Simulation summary

DD-PBE0 on HSE06 geometries run on periclase (MgO), Rh dopant on a Mg site (Rh_Mg), charge +2, spin 1/2, about D4h symmetry finished: summed spin population Σρ(Mg) = 0.00 electrons, summed spin population Σρ(O) = 0.23 electrons, summed spin population Σρ(Rh) = 0.76 electrons